bare Ru(0001) surface, (cyclopentadienyl)tris(dimethylamido)hafnium adsorbed on a full inhibitor layer of trimethoxy(propyl)silane (bound by Si(nPr)(OMe)3 → SiC6H15O3* + ½ H2; 1.9 per nm²), 1.57 nm² cell, gas at 10 Pa | transition-state theory on optB88-vdW//r2SCAN+rVV10 (remark: not checked against measurements; with estimated vibrations) | log10 of the fractional coverage of physisorbed or chemisorbed intact molecules in equilibrium with the gas at 250 °C, not counting reactions -6.7
HfF4(s) (C2/c), etch reaction HfF4(s) + TMEDA(g) → HfF4(TMEDA)(g) (TMEDA = tetramethylethylenediamine) | RPBE//r2SCAN+rVV10 (remark: only r2SCAN+rVV10 has a lab check's verdict) | overall energy of reaction per atom etched -0.51 eV
amorphous SiO2 surface at a coverage of 4.1 Si-CH3 groups per nm², Cl atom (bonded to Si of the surface) of reacted ZrCl4 (split into Cl3Zr (on O) and Cl (on Si)), coverage 0.69 per nm² | r2SCAN+rVV10 (remark: one small patch, and a learned potential made the glass; other products may be lower) | d(Cl–Si_surf) 2.05 Å | height above the topmost non-hydrogen atom of the adsorbate-free surface -0.4 Å
Sn at the coincidence-site interface formed by Cu(111) and wurtzite-type AlN(000-1) with N termination, most stable site, one solute atom per 0.72 nm², matched at 13:9 surface cells, rotated by 13.9°, AlN strained by -2.2% and -2.2% | DFT (r2SCAN) (remark: an idealized interface, with no sites tried inside the AlN) | shortest Sn–Cu interatomic distance involving the solute 2.64 Å | Sn solute charge from Bader analysis 0.43 e | Voronoi cell volume of the Sn solute 16.2 Å^3